amorphous InGaZnO4, O atom (bonded to 2 In and 2 Zn; 3.13 Å from the defect) at an O vacancy holding one H (charge +1; as H on metal; the missing O was bonded to 2 In and 2 Zn; nearest metals Zn at 1.9 Å, In at 2.0 Å, In at 2.4 Å, Zn at 2.5 Å and Zn at 3.8 Å)
functional: HSE06 on r²SCAN geometries
remark: such values missed their lab check; a learned potential made the glass
¹⁷O quadrupole coupling constant (C_Q): -3.35 MHz